Task: estimate the ωB97M-V//r2SCAN+rVV10 result for the reaction Al(N2H4)* + 3 F* → AlF3(N2H4)(g) at the added Al atom (originally bonded to 5 F) on α-AlF$_{3}$(01$\bar{1}$2) decorated with a single added AlF$_{3}$ unit (periodic surface cell, 1.92 nm² in area) (remark: not checked against measurements; a state may be metastable).
Answer: etch product desorption energy 3.68 eV

Task: estimate the RPBE//r2SCAN+rVV10 result for the reaction Hf(Me2amd)2* + 2 F* → Hf vacancy + HfF2(Me2amd)2(g) (Me2amd = N,N'-dimethylacetamidinate) at a top Hf atom (originally bonded to 6 F) on HfF$_{4}$($\bar{1}$11) slab (periodic surface cell, 1.78 nm² in area) (remark: not checked against measurements).
Answer: etch product desorption energy 0.83 eV

Q: What does rev-vdW-DF2//r2SCAN+rVV10 give for the reaction SnH3* + F* → Sn vacancy + SnH3F(g) at a top Sn atom (originally bonded to 6 F) on SnF$_{4}$(001) slab (periodic surface cell, 1.65 nm² in area) (remark: not checked against measurements; a state may be metastable)?
A: The etch product desorption energy is 2.84 eV.

Task: estimate the RPBE//r2SCAN+rVV10 result for the reaction Zr(CH3CN)* + 4 F* → ZrF4(CH3CN)(g) at the added Zr atom (originally bonded to 6 F) on β-ZrF4(100) with one added ZrF4 unit (1.54 nm² cell) (remark: not checked against measurements).
Answer: etch product desorption energy 0.33 eV

Q: What does ωB97M-V//r2SCAN+rVV10 give for the reaction Hf(tfac)4* → Hf vacancy + Hf(tfac)4(g) (tfac = trifluoroacetylacetonate) at a top Hf atom (originally bonded to 6 F; already out on the surface, 6.3 Å from its lattice site) on fluorinated monoclinic HfO2(-111), with 18.3 F per nm² (in a rebuilt form of the surface, 1.31 nm² cell) (remark: not checked against measurements; crowded by its periodic images; includes a rearrangement of the surface; the surface has many rebuilt forms, and lower ones may exist; the surface is metastable, as it has a lower form)?
A: The etch product desorption energy is 3.59 eV.